DFT results

Ba₆Gd₂O₁₈W₃ (R-3m) by r²SCAN => average Bader volume of Ba 22.8 Å³, average Bader volume of Gd 13.8 Å³, average Bader volume of W 8.6 Å³, average Bader volume of O 13.7 Å³
CaNiRhAs2 (P4/nmm) by r²SCAN => average Bader volume of Ca 12.9 Å³, average Bader volume of Ni 13.7 Å³, average Bader volume of Rh 18.6 Å³, average Bader volume of As 19.4 Å³
GaRhZr (P6₃/mmc) by r²SCAN => average Bader volume of Zr 13.8 Å³, average Bader volume of Rh 20.4 Å³, average Bader volume of Ga 15.2 Å³
KLiPuCl6 (P-31c) by r2SCAN+U => average Bader volume of K 22.4 Å³, average Bader volume of Li 3.8 Å³, average Bader volume of Pu 18.0 Å³, average Bader volume of Cl 35.3 Å³